Q: What does LDA give for Hf$_{0.5}$Zr$_{0.5}$O$_2$:Gd (Pca2₁, 6.25% cation-site substitution, 1.56% of O sites vacant for charge balance) ((111) film under -2% biaxial strain, one quasirandom Hf$_{15}$Zr$_{15}$Gd$_2$O$_{63}$ supercell, lowest of the unconstrained polarization-reversal paths found, 32 f.u. reversed) (remark: not checked against measurements)?
A: The switching barrier is 32.9 meV per formula unit.

Q: What does r2SCAN+rVV10 give for polar orthorhombic (Pca21) ZrO2 with Ce on 6.25% of the cation sites ((001) film at 0% biaxial strain, one quasi-random Zr30Ce2O64 cell, uniform polarization reversal through the tetragonal structure) (remark: not checked against measurements)?
A: The switching barrier is 34.5 meV per formula unit, the energy of the reversed state relative to the start, with the dopants left in place is 2.7 meV per formula unit and the spontaneous polarization (half the charge switched along c) is 50.9 μC/cm².

Q: What does r2SCAN give for O-deficient orthorhombic Pca2_1 Hf$_{0.75}$Zr$_{0.25}$O$_2$ with uncompensated vacancies on 3.12% of the O sites (zero external stress, single Hf$_{24}$Zr$_8$O$_{62}$ SQS cell, lowest-lying free (unconstrained) switching path found, 32-f.u. cell) (remark: not checked against measurements; a path that begins at a vacancy wasn't tried)?
A: The switching barrier is 59.6 meV per formula unit.

Task: estimate the PBEsol result for O-deficient orthorhombic Pca2_1 HfO$_2$ with uncompensated vacancies on 3.12% of the O sites (zero stress, Hf$_{32}$O$_{62}$ supercell, lowest-energy unconstrained polarization switching path found for 32 formula units) (remark: not checked against measurements; may be too low; a path that begins at a vacancy wasn't tried).
Answer: switching barrier 58.4 meV per formula unit

Task: estimate the PBEsol result for Ti-alloyed polar Pca2₁ HfO$_2$ with Ti on 6.25% of cation sites (biaxially strained (0%) (111) film, single Hf$_{30}$Ti$_2$O$_{64}$ SQS, coherent polarization reversal, O-crossing path through Pbcm (cation planes traversed)) (remark: not checked against measurements).
Answer: switching barrier 156.1 meV per formula unit, energy of the reversed state relative to the start, with the dopants left in place 0.1 meV per formula unit and spontaneous polarization (half the charge switched along c) 68.3 μC/cm²

Task: estimate the LDA result for ZrO$_2$:Ca (Pca2₁, 3.12% cation-site substitution, 1.56% of O sites vacant for charge balance) ((111) film, -2% biaxial strain, Zr$_{31}$CaO$_{63}$ SQS cell, homogeneous polarization switching with polar and spacer layers interchanged) (remark: not checked against measurements).
Answer: switching barrier 40.1 meV per formula unit, energy of the reversed state relative to the start, with the dopants left in place 30.7 meV per formula unit and spontaneous polarization (half the charge switched along c) 54.1 μC/cm²

Task: estimate the r2SCAN result for HfO$_2$:Mg (Pca2₁, 3.12% cation-site substitution, 1.56% of O sites vacant for charge balance) ((001) film under 0% biaxial strain, one quasirandom Hf$_{31}$MgO$_{63}$ supercell, lowest of the unconstrained polarization-reversal paths found, 32 f.u. reversed) (remark: not checked against measurements; the path passes a structure below both polar states).
Answer: switching barrier 33.4 meV per formula unit

Task: estimate the r2SCAN+rVV10 result for the polar Pca2₁ phase of Hf$_{0.5}$Zr$_{0.5}$O$_2$ with 6.25 cat.% Gd and 6.25 cat.% Ta (no applied stress, Hf$_{14}$Zr$_{14}$Gd$_2$Ta$_2$O$_{64}$ quasirandom supercell (one configuration), homogeneous reversal via polar-spacer layer interchange) (remark: not checked against measurements; another path to the same state is lower).
Answer: switching barrier 84.5 meV per formula unit

Q: What does r2SCAN give for Hf$_{0.5}$Zr$_{0.5}$O$_2$ (polar orthorhombic, Pca2_1) co-doped with Y on 6.25% and Sc on 6.25% of cation sites, with charge-compensating vacancies on 3.12% of the O sublattice (zero external stress, single Hf$_{14}$Zr$_{14}$Y$_2$Sc$_2$O$_{62}$ SQS cell, lowest-lying free (unconstrained) switching path found, 32-f.u. cell) (remark: not checked against measurements; the polar phase is strongly distorted; its saddle is one of uniform reversal)?
A: The switching barrier is 18.3 meV per formula unit.

Q: What does PBEsol give for Pca21 Al:HfO$_2$ (6.25% Al on the cation sublattice, 1.56% compensating V_O on the O sublattice, dopants filling adjacent (001) cation planes in sequence) (Hf$_{30}$Al$_2$O$_{63}$ cell at zero stress, coherent polarization reversal in which polar layers become spacers and vice versa) (remark: not checked against measurements; another path to the same state is lower)?
A: The switching barrier is 76.4 meV per formula unit.

Task: estimate the LDA result for Ti-alloyed polar Pca2₁ ZrO$_2$ with Ti on 6.25% of cation sites (biaxially strained (-2%) (111) film, single Zr$_{30}$Ti$_2$O$_{64}$ SQS, coherent polarization reversal, O-crossing path through Pbcm (cation planes traversed)) (remark: not checked against measurements).
Answer: switching barrier 99.0 meV per formula unit, energy of the reversed state relative to the start, with the dopants left in place -3.2 meV per formula unit and spontaneous polarization (half the charge switched along c) 64.3 μC/cm²

Q: What does HSE06 on r2SCAN+rVV10 geometries give for wurtzite Al$_{0.83}$Sc$_{0.17}$N alloyed with Ga at 16.7% of the cation sites (zero external stress, single Al$_{32}$Sc$_8$Ga$_8$N$_{48}$ SQS cell, lowest-lying free (unconstrained) switching path found, 48-f.u. cell) (remark: not checked against measurements)?
A: The switching barrier is 76.1 meV per formula unit.